With r2SCAN+rVV10, we obtain for W2Mo2Si5Ge3 in I4mm (remark: doubtful: it includes the strain energy of another functional's geometry) a ΔH_mix relative to WMoGe4 (P4/mmm) and WMoSi4 (P4/mmm) of 24.85 meV atom⁻¹.
With LDA, we obtain for W2Mo2SiGe7 in #107 (remark: doubtful: it includes the strain energy of another functional's geometry) a ΔH_mix relative to WMoGe4 (P4/mmm) and WMoSi4 (P4/mmm) of 11.07 meV atom⁻¹.